Computed values

1. amorphous Ga-Zn oxide (Ga:Zn = 5:1), O atom (of a hydroxyl; neighbours Ga at 1.89 Å (which has 4 O), Ga at 1.89 Å (3 O); H at 0.973 Å; 0.97 Å from the defect) at an O vacancy holding two H (charge +2; as one H on metal and a hydroxyl; the missing O was bonded to 3 Ga; nearest metals Ga at 1.8 Å, Ga at 2.0 Å, Ga at 2.2 Å, Ga at 3.1 Å and Zn at 3.6 Å): HSE06 ΔSCF on r2SCAN geometries (remark: a learned potential made the glass; without the cell's charged background, about 0.2 eV higher per unit of positive charge) O 1s core-level shift (CLS) from the mean O binding energy in the pristine film 2.14 eV
2. hydroxylated hexagonal La2O3(0001), with 10.0 OH per nm², O atom (bonded to H and C, and to La of the surface; donating an H bond to O) of intact adsorbed hexafluoroacetylacetone (enol), coverage 0.83 per nm²: r2SCAN ΔSCF on r2SCAN+rVV10 geometries (remark: not checked against measurements; one of several forms of this termination; the surface is metastable, as it has a lower form; a bond of the surface opens; a little less sure, as it converged slowly) O 1s CLS relative to the O bonded to H and C in gas-phase hexafluoroacetylacetone (Hhfac) -4.21 eV, final-state (screening) part of the O 1s shift (relative to O bonded to H and C in gaseous Hhfac) -1.19 eV
3. fluorinated wurtzite ZnO(10-10) with 11.9 F per nm², O atom (bonded to H and C; donating an H bond to O) of intact adsorbed acetic acid, coverage 0.75 per nm²: PBEsol ΔSCF on r2SCAN+rVV10 geometries (remark: not checked against measurements; the surface is metastable, as it has a lower form) XPS chemical shift of O 1s vs. O bonded to H and C in the free AcOH molecule -0.90 eV
4. a-InGaZnO (In:Ga:Zn = 5:1:3), O atom (of a hydroxyl; neighbours In at 2.19 Å (which has 6 O), In at 2.32 Å (5 O), In at 2.41 Å (6 O); H at 0.985 Å; 0.98 Å from the defect) at two interstitial H from a split H2 (charge 0; as one H on metal and a hydroxyl; the metals nearest to either H are Zn at 1.7 Å, Zn at 2.0 Å, In at 2.5 Å, In at 2.6 Å and In at 2.6 Å): LAK ΔSCF on r2SCAN geometries (remark: a learned potential made the glass) O 1s core-level shift (CLS) from the mean O binding energy in the pristine film 1.55 eV
5. surface-hydroxylated m-HfO$_2$(001) (7.6 OH_br/nm²), O atom (bonded to H and C, and to Hf of the surface; donating an H bond to O) of intact adsorbed MeOH, coverage 0.95 per nm²: HSE06 ΔSCF on r2SCAN+rVV10 geometries (remark: not checked against measurements) shift in oxygen 1s binding energy from that of oxygen bonded to hydrogen and carbon in methanol vapour -0.31 eV
6. cubic Y$_2$O$_3$, O interstitial paired with a substitutional Zr impurity at the Y site, charge -1, on the Y site with 6 O at 2.25 to 2.33 Å, atom: O with 1 Zr at 2.06 Å, 3 Y at 2.26 to 2.29 Å and 4 O at 2.51 to 2.65 Å, part of the defect: PBEsol ΔSCF on r2SCAN geometries (remark: such values missed their lab check) O 1s core-level shift (CLS) referenced to the ideal bulk crystal -0.64 eV
7. Al2O3 on GaN(0001), O atom (bonded to 3 Al at 1.82 to 1.88 Å; 4.3 Å from the defect's centre; 4.4 Å into the amorphous Al2O3 from the interface at the N face (000-1) of GaN) at interstitial H (charge +1; 2.6 Å into the amorphous Al2O3 from the interface at the Ga face (0001) of GaN) in a stack: PBEsol ΔSCF on HSE06 geometries (remark: atoms' shifts narrowly missed their lab check; one small model of the interface; the glass has partly ordered) XPS binding-energy shift of O 1s from the same atom's defect-free value 0.29 eV, O 1s binding-energy shift excluding final-state screening, vs. the same atom with no defect 0.29 eV, final-state contribution to the O 1s core-level shift relative to the same atom without the defect 0.00 eV
8. quartz-type GeO$_2$, H in an interstitial position paired with a missing O atom, charge -1, atom: O with 2 Ge at 1.73 to 1.83 Å, 2.8 Å from the defect: r2SCAN ΔSCF (remark: such values missed their lab check) O 1s core-level shift (CLS) referenced to the ideal bulk crystal -1.36 eV, initial-state component of the oxygen 1s XPS chemical shift, referenced to the defect-free host -1.14 eV, final-state contribution to the O 1s core-level shift relative to the perfect crystal -0.22 eV
9. amorphous In-Ga-Zn oxide (In:Ga:Zn = 1:4:1), O atom (neighbours Ga at 1.86 Å (which has 5 O), Ga at 1.86 Å (3 O); 3.15 Å from the defect) at an O vacancy (charge 0; the missing O was bonded to 3 Ga; nearest metals Ga at 1.5 Å, Ga at 1.7 Å, Ga at 2.5 Å, Ga at 3.3 Å and Ga at 3.5 Å): LAK ΔSCF on r2SCAN geometries (remark: not checked against measurements; a learned potential made the glass) O 1s core-level shift (CLS) from the mean O binding energy in the pristine film -0.59 eV
10. 0.5 ML O(3-fold hollow)/W(110)-(2×1), O atom (in O2Ru; bonded to Ru, and to 2 W of the surface) of reacted RuO4 (split into O2Ru (on W) and 2 × O (on W)), coverage 0.88 per nm²: r2SCAN ΔSCF on r2SCAN+rVV10 geometries (remark: not checked against measurements; other products may be lower) O 1s binding energy shift relative to O bonded to Ru in gas-phase RuO$_4$ (work function of the adsorbate-free surface added) -4.25 eV, O 1s BE shift, initial-state part (adsorbate-free surface WF added, reference: O bonded to Ru in gas-phase RuO$_4$) -1.28 eV, electronic relaxation part of the work-function-corrected oxygen 1s XPS shift vs. O attached to Ru in RuO$_4$ vapour (Φ of the adsorbate-free surface added) -2.97 eV
11. a-InGaO (In:Ga = 1:5), O atom (of a hydroxyl; neighbours Ga at 1.84 Å (which has 4 O), Ga at 1.95 Å (4 O); H at 1.002 Å; 1.0 Å from the defect) at an O vacancy holding two H (charge +2; as one H on metal and a hydroxyl; the missing O was bonded to 3 Ga; nearest metals Ga at 1.8 Å, Ga at 2.1 Å, Ga at 2.1 Å, Ga at 3.1 Å and Ga at 3.6 Å): HSE06 ΔSCF on r2SCAN geometries (remark: a learned potential made the glass; without the cell's charged background, about 0.2 eV higher per unit of positive charge) O 1s core-level shift (CLS) from the mean O binding energy in the pristine film 1.54 eV
12. SiO2 on Si(111) (model 2), O atom (bonded to 2 Si at 1.60 to 1.62 Å with an angle of 159°; 3.9 Å from the defect's centre; 1.9 Å into the amorphous SiO2 from the interface) at a Si dangling bond (backed by three Si, a centre of the Pb family) (charge -1; 0.6 Å into the Si from the interface) in a stack: PBEsol ΔSCF on HSE06 geometries (remark: atoms' shifts narrowly missed their lab check; one small model of the interface) XPS binding-energy shift of O 1s from the same atom's defect-free value -0.44 eV, O 1s binding-energy shift excluding final-state screening, vs. the same atom with no defect -0.42 eV, final-state contribution to the O 1s core-level shift relative to the same atom without the defect -0.02 eV
13. nitrided SiO2 on Si0.75Ge0.25(110) strained to Si, O atom (bonded to 2 Si at 1.62 Å with an angle of 128°; 3.1 Å from the defect's centre; 2.1 Å into the amorphous SiO2 from the interface) at an N dangling bond (backed by two Si) with O in place of the N (charge 0; 0.1 Å into the amorphous SiO2 from the interface) in a stack: r2SCAN ΔSCF on HSE06 geometries (remark: atoms' shifts narrowly missed their lab check; one small model of the interface) O 1s binding energy shift relative to the average inside the defect-free amorphous SiO$_2$ -0.32 eV
14. a-InGaZnO (In:Ga:Zn = 3:1:1), O atom (neighbours Ga at 1.84 Å (which has 4 O), Ga at 1.86 Å (4 O), In at 2.13 Å (5 O); 2.41 Å from the defect) at an O vacancy (charge +2; the missing O was bonded to 2 In and 1 Ga; nearest metals Ga at 2.1 Å, In at 2.2 Å, In at 2.3 Å, In at 3.1 Å and Zn at 3.4 Å): r2SCAN ΔSCF (remark: not checked against measurements; a learned potential made the glass; without the cell's charged background, about 0.2 eV higher per unit of positive charge) O 1s core-level shift (CLS) from the mean O binding energy in the pristine film 0.61 eV
15. a-GaZnO (Ga:Zn = 1:1), O atom (neighbours Ga at 1.85 Å (which has 4 O), Ga at 1.87 Å (4 O), Zn at 2.07 Å (5 O); 2.59 Å from the defect) at interstitial H (charge -1; as H on metal; nearest metals Zn at 1.7 Å, Zn at 1.7 Å, Ga at 2.6 Å, Ga at 3.0 Å and Zn at 3.4 Å): HSE06 ΔSCF on r2SCAN geometries (remark: not checked against measurements; a learned potential made the glass; the structure isn't a minimum in HSE06; usually not the lowest form at this charge; without the cell's charged background, about 0.2 eV higher per unit of positive charge) O 1s core-level shift (CLS) from the mean O binding energy in the pristine film 0.07 eV
16. a-InGaO (In:Ga = 2:1), O atom (of those within 4 Å) whose 1s level changes most at an O vacancy (charge 0): HSE06 ΔSCF on r2SCAN geometries (remark: not checked against measurements; a learned potential made the glass; some sites may ionize in a larger cell; some sites aren't minima in HSE06; some sites include a lasting rearrangement of the glass) site-averaged O 1s CLS (29 sites, site BE minus mean O BE in the defect-free film) 0.02 eV, lowest of 29 site-resolved oxygen 1s binding-energy shifts, with the oxygen mean in the defect-free film taken as zero -0.71 eV, highest O 1s core-level shift among 29 sites, relative to the mean O 1s binding energy of the defect-free film 0.89 eV, site-to-site variation (1σ) in the O 1s core-level shift across 29 sites 0.43 eV, ΔE$_B$(O 1s) averaged over the 4 sites with a first coordination shell of 2 In and 1 Ga, measured from the mean O value in the film without defects -0.42 eV, ΔE$_B$(O 1s) averaged over the 6 sites with a first coordination shell of 2 In and 2 Ga, measured from the mean O value in the film without defects 0.14 eV
17. amorphous In-Zn oxide (In:Zn = 1:5), O atom (of a hydroxyl; neighbours Zn at 2.04 Å (which has 4 O), Zn at 2.06 Å (4 O), In at 2.47 Å (6 O); H at 0.989 Å; 0.99 Å from the defect) at interstitial H (charge +1; as a hydroxyl; nearest metals Zn at 2.4 Å, Zn at 2.4 Å, Zn at 2.5 Å, In at 2.7 Å and Zn at 2.7 Å): HSE06 ΔSCF on r2SCAN geometries (remark: a learned potential made the glass; without the cell's charged background, about 0.2 eV higher per unit of positive charge) O 1s core-level shift (CLS) from the mean O binding energy in the pristine film 1.16 eV
18. bare 4H-SiC(11-20), O atom (in C5H7O2; bonded to C, and to Si of the surface; one of 2 alike) of reacted acetylacetone (enol) (split into C5H7O2 (on C and Si) and H (on C)), coverage 0.93 per nm²: HSE06 ΔSCF on r2SCAN+rVV10 geometries (remark: not checked against measurements; other products may be lower) core-level shift (CLS) of O 1s with respect to O bound to C in the free acetylacetone molecule -0.50 eV
19. amorphous In-Zn oxide (In:Zn = 5:1), O atom (of a hydroxyl; neighbours Zn at 1.96 Å (which has 4 O), In at 2.21 Å (6 O), In at 2.39 Å (6 O); H at 1.009 Å; 1.01 Å from the defect) at interstitial H (charge +1; as a hydroxyl; nearest metals Zn at 2.4 Å, In at 2.6 Å, In at 2.7 Å, In at 2.8 Å and Zn at 2.8 Å): HSE06 ΔSCF on r2SCAN geometries (remark: a learned potential made the glass; without the cell's charged background, about 0.2 eV higher per unit of positive charge) O 1s core-level shift (CLS) from the mean O binding energy in the pristine film 1.28 eV
20. amorphous Al$_2$O$_3$/amorphous InGa$_3$Zn$_2$O$_8$ heterostructure, O atom (bonded to 2 Al at 1.78 to 1.94 Å, 1 Zn at 1.99 Å and 1 Ga at 2.29 Å; 0.5 Å into the amorphous Al2O3 from the interface) in a stack: PBEsol ΔSCF on HSE06 geometries (remark: atoms' shifts narrowly missed their lab check; one small model of the interface) oxygen 1s binding energy minus its average over the interior of the amorphous Al$_2$O$_3$ layer 0.09 eV, initial-state shift ΔE$_B$ of the O 1s level relative to its mean in the interior of the amorphous Al$_2$O$_3$ 0.73 eV, final-state term of ΔE$_B$(O 1s) relative to the mean line inside the a-Al$_2$O$_3$ -0.64 eV
21. amorphous InGaZnO4 with 6.9 OH per nm², O atom (in Cl2HOTi; bonded to H and Ti, and to Ga of the surface) of the adsorbed product of the step O-TiCl3* + H2O → O-TiCl2(OH)* + HCl (earlier: TiCl4 binds at O-H and loses Cl as HCl), coverage 0.86 per nm²: r2SCAN ΔSCF on r2SCAN+rVV10 geometries (remark: not checked against measurements; one small patch, and a learned potential made the glass; the surface is metastable, as it has a lower form; the product may have lower forms) O 1s CLS relative to O coordinated to 2 H in an isolated H$_2$O molecule -2.59 eV, initial-state O 1s chemical shift referenced to O bonded to 2 H atoms in the free H$_2$O molecule 0.51 eV, O 1s final-state shift (screening part only) vs. O bonded to 2 H in H$_2$O(g) -3.10 eV
22. In$_2$O$_3$ in the amorphous state, O atom (neighbours In at 2.06 Å (which has 5 O), In at 2.07 Å (5 O), In at 2.07 Å (6 O); 2.51 Å from the defect) at an O vacancy (charge 0; the missing O was bonded to 4 In; nearest metals In at 1.9 Å, In at 2.0 Å, In at 2.4 Å, In at 2.5 Å and In at 3.6 Å): r2SCAN ΔSCF (remark: not checked against measurements; a learned potential made the glass; it may ionize in a larger cell) O 1s core-level shift (CLS) from the mean O binding energy in the pristine film -0.07 eV
23. a-InGaZnO (In:Ga:Zn = 3:2:1), O atom (neighbours Ga at 1.81 Å (which has 4 O), In at 2.15 Å (6 O), In at 2.17 Å (4 O); 2.85 Å from the defect) at an O vacancy holding one H (charge -1; as H on metal; the missing O was bonded to 2 In, 1 Ga and 1 Zn; nearest metals Ga at 2.1 Å, In at 2.1 Å, Zn at 2.5 Å, In at 2.5 Å and In at 3.6 Å): LAK ΔSCF on r2SCAN geometries (remark: not checked against measurements; a learned potential made the glass; metals trap two of the electrons, and in HSE06 such forms are almost never as stable as charge +1; includes a lasting rearrangement of the glass; without the cell's charged background, about 0.2 eV higher per unit of positive charge) O 1s core-level shift (CLS) from the mean O binding energy in the pristine film -0.55 eV
24. amorphous HfO2 on monolayer WS2, O atom (bonded to 4 Hf at 2.07 to 2.34 Å; 2.4 Å from the defect's centre; 6.1 Å into the amorphous HfO2 from the other interface) at an O vacancy (charge 0; 6.2 Å into the amorphous HfO2 from the interface) in a stack: r2SCAN ΔSCF on HSE06+D3(BJ) geometries (remark: atoms' shifts narrowly missed their lab check; one small model of the interface) XPS binding-energy shift of O 1s from the same atom's defect-free value -0.02 eV
25. a-InGaZnO (In:Ga:Zn = 1:1:2), O atom (neighbours Zn at 1.96 Å (which has 4 O), Ga at 2.03 Å (5 O), In at 2.11 Å (6 O), In at 2.29 Å (5 O); 2.42 Å from the defect) at interstitial H (charge -1; as H on metal; nearest metals Ga at 1.7 Å, Zn at 2.2 Å, In at 2.2 Å, Zn at 2.8 Å and In at 3.1 Å): r2SCAN ΔSCF (remark: not checked against measurements; a learned potential made the glass; usually not the lowest form at this charge; without the cell's charged background, about 0.2 eV higher per unit of positive charge) O 1s core-level shift (CLS) from the mean O binding energy in the pristine film -0.55 eV
26. Ga$_2$O$_3$ in the amorphous state, O atom (neighbours Ga at 1.85 Å (which has 4 O), Ga at 1.87 Å (4 O), Ga at 1.93 Å (4 O)), defect-free, quenched sample 6: LAK ΔSCF on r2SCAN geometries (remark: not checked against measurements; a learned potential made the glass) O 1s core-level shift (CLS) from the mean O binding energy in the pristine film 0.41 eV
27. SiO2 on Si3N4, added O atom (bonded to 2 Si at 1.64 to 1.67 Å with an angle of 95°; 3.2 Å into the amorphous Si3N4 from the interface) at interstitial O (charge -2; 3.2 Å into the amorphous Si3N4 from the interface) in a stack: PBEsol ΔSCF on HSE06 geometries (remark: atoms' shifts narrowly missed their lab check; one small model of the interface; not converged with the cell's size; includes this model's interface dipole) O 1s binding energy shift relative to the average inside the defect-free amorphous SiO$_2$ -2.27 eV, initial-state part of ΔE$_B$(O 1s) w.r.t. the mean E$_B$ of interior sites in amorphous SiO$_2$ with the defect absent -1.43 eV, O 1s final-state shift, referenced to the mean peak position in the interior of the pristine amorphous SiO$_2$ -0.84 eV
28. clean (10-10) surface of AlN, O atom (bonded to C; one of 2 alike) of intact adsorbed Mo(CO)6, coverage 1.08 per nm²: r2SCAN ΔSCF on r2SCAN+rVV10 geometries (remark: not checked against measurements; a bond of the surface opens) shift in O 1s binding energy from O bonded to C in gaseous hexacarbonylmolybdenum -2.63 eV, initial-state part of the O 1s shift (relative to O bonded to C in gaseous hexacarbonylmolybdenum) -1.40 eV, final-state (screening) part of the O 1s shift (relative to O bonded to C in gaseous hexacarbonylmolybdenum) -1.23 eV
29. orthorhombic Hf0.5Zr0.5O2 between W(001) electrodes with 6.0 more O per nm², O atom (bonded to 1 Hf at 2.05 Å and 2 W at 2.07 to 2.14 Å; 0.1 Å from the defect's centre; 1.4 Å outside the electrode's outer plane that the polarization points away from) at an O vacancy (1.4 Å outside the electrode's outer plane that the polarization points away from) in a stack: r2SCAN ΔSCF (remark: atoms' shifts narrowly missed their lab check; one small model of the interface; the stack has a lower, rebuilt form; atoms move off their sites; the defect has rebonded away from its first site) XPS binding-energy shift of O 1s from the same atom's defect-free value 0.54 eV
30. Ge(100)-(2×1), with one H on each dimer atom, O atom (in Cl2MoO2; bonded to Mo, and to Ge of the surface) of reacted MoO2Cl2 (inserted into a surface Ge-Ge bond), coverage 0.78 per nm²: PBEsol ΔSCF on r2SCAN+rVV10 geometries (remark: not checked against measurements; other products may be lower; less sure, as electrons probably drifted into a level that the hole pulls down) O 1s binding energy minus that of O bonded to Mo in gaseous MoO$_2$Cl$_2$ -2.62 eV
31. Si(111) with CH$_3$ chemisorbed on all top-layer Si atoms, one per atom, O atom (in N2O; bonded to N, and to Si of the surface) of reacted N2O (turned into CH3N2O (with CH3 from the slab, on Si)), coverage 0.87 per nm²: r2SCAN ΔSCF on r2SCAN+rVV10 geometries (remark: not checked against measurements; other products may be lower) O 1s binding energy minus that of O bonded to N in gaseous N$_2$O -5.72 eV, initial-state contribution to the O 1s core-level shift relative to O bonded to N in gas-phase N$_2$O -2.07 eV, final-state component ΔE$_{final}$ of the O 1s shift from O bonded to N in N$_2$O gas -3.65 eV
32. TiN(001)/m-HfO$_2$(010)/TiN(001) stack, O atom (bonded to 1 Si at 1.61 Å and 1 Hf at 2.00 Å with an angle of 141°; bonded to the added Si; 4.1 Å into the monoclinic HfO2(010) from the electrode's outer plane) at Si on Hf's site (3.1 Å into the monoclinic HfO2(010) from the electrode's outer plane) in a stack: LAK ΔSCF on r2SCAN geometries (remark: atoms' shifts narrowly missed their lab check; one small model of the interface; the stack has a lower, rebuilt form; includes a wider rearrangement of the stack; the shift's zero is unsure by a few tenths of an eV) O 1s binding energy minus its mean over atoms 3 to 5.5 Å from the metal in monoclinic HfO$_2$(010) without the defect 0.89 eV